Simulation summary

| crystal | space group | case | functional | remark | calculated bandgap energy [eV] |
|---|---|---|---|---|---|
| Zr5Mo | C2/m | - | HISS | - | 0.0 |
| Na2HfO3 (sodium hafnate) | C2/c, No. 15 | - | AM05+U | - | 3.7 |
| ordered Mg0.25Cd0.75Se | P-42m, No. 111 | on the lattice of MnCd3Se4 | DFT-HSE06 | - | 2.0 |
| ordered In0.2Ga0.8P0.2As0.8 | R3m, No. 160 | +1.5% biaxial strain in the (0001) plane | DFT-PBEsol | doubtful: the gap is so narrow that the bands may be crossed or inverted | 0.0 |
| Hf2PtSe3STe2 | Cm, No. 8 | - | HSE06+D3(BJ) | - | 0.7 |
| ScAl2N3 | I-4m2, No. 119 | - | DFT-HSE06 | - | 3.6 |
| Hf3Pd | P4/mmm, No. 123 | - | HSE12s | - | 0.0 |
| CdMg2S2Se | R3m, No. 160 | at 2 GPa | DFT-PBEsol | - | 1.6 |